Formula & Case & Method & Remark & Result \\
\hline
hydroxylated (101) face of α-cristobalite SiO$_2$ with 4.9 OH nm⁻² present as single silanols & band of the antisymmetric Zr-N stretch of N bonded to two C and Zr (mixed with the rock of CH3 bonded to N; one mode per cell) at the reacting site after the step Hf-O-H* + Zr(NMe2)4 → Hf-O-Zr(NMe2)3* + HNMe2 (earlier: HfCl4 binds at O-H and loses Cl as HCl, then H2O replaces the grafted group's Cl with OH, releasing HCl (three times)), 1.6 nm² surface cell & r2SCAN+rVV10 & such values missed their lab check in r2SCAN+rVV10; the product may have lower forms & band position (harmonic approximation) 547 cm⁻¹; harmonic vibrational frequency upon H-to-D isotopic substitution 491 cm⁻¹ \\
Si(100)-(2×1):H with one H bonded to each Si of every dimer & band of the C-H stretch of CH bonded to two C (4 modes per cell) at the reacting site after the step Si-H* + CoCp2 → Si-C5H5* + CoH(C5H5), 1.2 nm² surface cell & rev-vdW-DF2 & the product may have lower forms & intensity-weighted band centre (harmonic) 3116 cm⁻¹ \\
(10$\bar{1}$0) face of beta-Si$_3$N$_4$ carrying 4.5 NH$_2$ sites and 4.5 NH sites per nm² & band of the symmetric N-H stretch of weakly hydrogen-bonded NH2 bonded to Si (one mode per cell) at the reacting site after the step N-H* + HfCl4 → N-HfCl3* + HCl, 1.3 nm² surface cell & rev-vdW-DF2 & such values missed their lab check in r2SCAN+rVV10; the product may have lower forms & band position (harmonic approximation) 3323 cm⁻¹ \\
adsorbate-free Ir(111) & band of the skeletal bend at CH bonded to two C, Ir and Pt (mixed with the skeletal bend at CH bonded to two C and Pt; the lower in wavenumber of 2 such; one mode per cell) at the reacting site after the step Pt(MeCp)Me3 → C9H15Pt* + H* (Pt(MeCp)Me3 dissociates at a C-H bond of the ring's methyl), 1.0 nm² surface cell & DFT-PBEsol & such values missed their lab check in r2SCAN+rVV10; the product may have lower forms & band position (harmonic approximation) 455 cm⁻¹ \\